| Crystal | System | Functional | Remark | Packing density with the lower energy per molecule (3.46 vs. 4.33) [molecules/nm²] |
|---|---|---|---|---|
| clean NiAl(110) surface | ordered monolayer of the phosphonic acid C6H7O3P (R-PO(OH)2 → RPO3* + H2, R = phenyl) | rev-vdW-DF2 | this kind of calculation missed its lab check; at one density or more, the molecules pull a cation off the surface, and may etch it | 3.46 |